amorphous InGaZnO₄ quenched at 270 K/ps, O atom (neighbours Ga at 1.86 Å (which has 4 O), In at 2.08 Å (5 O), Zn at 2.24 Å (6 O), In at 2.30 Å (4 O); 3.53 Å from the defect) at an O vacancy holding one H (charge -1; as H on metal; the missing O was bonded to 2 In, 1 Ga and 1 Zn; nearest metals In at 1.9 Å, Ga at 1.9 Å, Zn at 2.0 Å, In at 2.7 Å and Ga at 3.6 Å) / HSE06 on r²SCAN geometries (remark: such values missed their lab check; a learned potential made the glass; it may ionize in a larger cell; metals trap two of the electrons, and in HSE06 such forms are almost never as stable as charge +1) / ¹⁷O quadrupolar coupling constant C_Q: -3.26 MHz / quadrupolar asymmetry parameter η_Q: 0.37
amorphous SiO2 with 4.1 OH per nm², reaction [C6H4N3]* + HfCp(NMe2)3 → NMe2* + [C6H4N3]Hf(C5H5)(NMe2)2 (HfCp(NMe2)3 = (cyclopentadienyl)tris(dimethylamido)hafnium) at a full inhibitor layer of benzotriazole (bound by benzotriazole + OH* → C6H4N3* + H2O; 2.1 per nm²), 1.45 nm² cell, gas at 10 Pa / transition-state theory on r²SCAN+rVV10 (remark: not checked against measurements; an unconfirmed saddle; one patch of a glass that a learned potential made; the slab has a lower form; with estimated vibrations) / log10 of the frequency factor for reaction of the adsorbed molecule in s⁻¹ at 250 °C: 10.2 / log10 of the forward rate constant from the adsorbed state (s⁻¹) at 250 °C: -1.5